Q: What does PET-OMat-S+D3(BJ) (machine-learned potential) give for WSeS in C2/m?
A: The energy of mixing from WSe2 and WS2 in the P63/mmc structure is -2.696 meV/atom.